Computed values

Boltzmann equation in r2SCAN+D4 gives SiS (Cmc2_1, no. 36) a r2SCAN BTE coherent share of κ_lat at 300 K of 1.14 %, a direction-averaged lattice thermal conductivity κ_L at 300 K from dispersion-corrected r2SCAN of 10.4 W/(m·K), a mean phonon Γ/ω at 300 K (r2SCAN BTE) of 2.93 %, a lattice thermal conductivity along the least conductive direction at 300 K (BTE, r2SCAN) of 0.98 W/(m·K) and a r2SCAN Boltzmann-transport lattice thermal conductivity anisotropy (highest/lowest direction) at 300 K of 16.64. Boltzmann equation in r2SCAN predicts that Al2CTe (I-42d) has a r2SCAN BTE coherent share of κ_lat at 300 K of 0.81 %, a r2SCAN Boltzmann-transport lattice thermal conductivity anisotropy (highest/lowest direction) at 300 K of 1.16, a lattice thermal conductivity along the least conductive direction at 300 K (BTE, r2SCAN) of 19.50 W/(m·K), a mean phonon Γ/ω at 300 K (r2SCAN BTE) of 0.49 %, an isotropic average of the lattice thermal conductivity tensor at 300 K (Boltzmann transport, r2SCAN meta-GGA) of 20.55 W/(m·K) and an isotropically averaged lattice contribution to the thermal conductivity for a crystallite size of 20 nm at 300 K (DFT, r2SCAN) of 4.23 W/(m·K). Boltzmann equation in r2SCAN gives Mg3TeSe2 (Cc) a r2SCAN BTE coherent share of κ_lat at 300 K of 1.04 %, a r2SCAN Boltzmann-transport lattice thermal conductivity anisotropy (highest/lowest direction) at 300 K of 1.19, a lattice thermal conductivity along the least conductive direction at 300 K (BTE, r2SCAN) of 9.48 W/(m·K), a mean phonon Γ/ω at 300 K (r2SCAN BTE) of 0.71 %, an isotropic average of the lattice thermal conductivity tensor at 300 K (Boltzmann transport, r2SCAN meta-GGA) of 10.51 W/(m·K) and an isotropically averaged lattice contribution to the thermal conductivity for a crystallite size of 20 nm at 300 K (DFT, r2SCAN) of 2.44 W/(m·K). Boltzmann equation in r2SCAN predicts that Cu2CdSiTeS3 (Cm, no. 8) has a r2SCAN BTE coherent share of κ_lat at 300 K of 2.84 %, a κ_L,max/κ_L,min (r2SCAN, 300 K) of 1.23, a minimum over directions of the r2SCAN lattice thermal conductivity (LTC) at 300 K of 3.11 W/(m·K), an average frequency-normalised phonon broadening at 300 K at the r2SCAN level of 3.8 % and an isotropic average of the lattice thermal conductivity tensor at 300 K (Boltzmann transport, r2SCAN meta-GGA) of 3.44 W/(m·K).